[r²SCAN+rVV10] a 2-atom Cu cluster on Ir(111), lowest heaped or upright form: shortest Cu-Cu distance within the cluster = 2.22 Å, shortest distance to a surface Ir atom = 2.51 Å, net Bader charge on the cluster = 0.18 e, net Hirshfeld spin moment on the cluster = 0.0 μB, adhesion energy against the free cluster frozen in this shape (positive if bound) = 2.90 eV
[r²SCAN+rVV10] Ge-substituted rutile TiO2 (1 Ge_Ti per 8-f.u. cell), coherent (110) epilayer on IrO2 substrate, SG Cm, ideal rutile crystal axes (a ≤ b) (remark: not checked against measurements; for one orientation of the dopants; undoped rutile TiO2 comes out much too soft; includes local shifts around the defects): mean polar displacement of Ti along a = 0.005 Å, mean polar displacement of Ti along b = 0.005 Å, mean polar displacement of Ti along c = 0.146 Å
[LAK on r²SCAN geometries] amorphous InGaZnO4, Zn atom (bonded to 4 O; 3.62 Å from the defect) at interstitial H (charge -1; as H on metal; nearest metals In at 1.8 Å, In at 1.9 Å, Ga at 3.1 Å, Ga at 3.2 Å and Zn at 3.4 Å) (remark: such values missed their lab check; a learned potential made the glass; usually not the lowest form at this charge; includes a lasting rearrangement of the glass): quadrupole coupling C_Q of ⁶⁷Zn = 20.7 MHz
[r2SCAN meta-GGA] a-Ga-Zn-O (cation ratio Ga:Zn = 1:5), Zn atom (bonded to 4 O at 1.90 to 2.30 Å), quenched structure 1, no defects (remark: such values missed their lab check; a learned potential made the glass): quadrupole coupling C_Q of ⁶⁷Zn = 32.7 MHz, field-gradient asymmetry η = 0.59